DFT results

Al2N3Sc (space group I-4m2) by SevenNet-0 (machine-learned potential) → lowest ω_opt(Γ) (< 0 if imaginary) 208.0 cm^-1
SeOF2 (space group P21/m), at 4 GPa by HSE06+D3 → lowest ω_opt(Γ) (< 0 if imaginary) 80.77 cm^-1